[HSE06-D3(BJ)//r2SCAN+rVV10] α-cristobalite SiO2(101) with 4.9 single silanols per nm², reaction O-W(NtBu)2(NMe2)* + N2H4 → O-W(NtBu)2(NHNH2)* + HNMe2 (co-reactant's ligand exchange; following O-H* + W(NtBu)2(NMe2)2 → O-W(NtBu)2(NMe2)* + HNMe2; the grafted W is bonded to one O of the surface), 1.63 nm² cell (remark: not checked against measurements): adsorption energy before reaction (negative if bound) = -0.80 eV, reaction energy (from the separated reactants to the separated products) = 0.13 eV, reaction energy (from the separated reactants to the separated products, at the best site found) = -0.12 eV, reaction energy (from the separated reactants to the adsorbed products, before desorption) = -0.45 eV, desorption energy of the gaseous product = 0.59 eV
[HSE06] monoclinic HfO₂, nearest-neighbor La_Hf–In_Hf pair, charge -1, spin 1/2, about C1 symmetry, nucleus: O with 1 O at 2.12 Å and 3 Hf at 2.16 to 2.18 Å, with the most spin (remark: this charge is never the stable one): net p spin on the atom (in its PAW sphere) = 0.421 electrons
[DD-r2SCAN] β-Ga₂O₃ (space group C2/m), nearest-neighbor Li_Ga–Fe_Ga pair, ground-state structure at each charge state q (remark: not checked against measurements): relaxation volume (charge -1, Fermi level at the valence band top) = 0.6 Å³, relaxation volume (charge -1, Fermi level at the conduction band bottom) = -6.6 Å³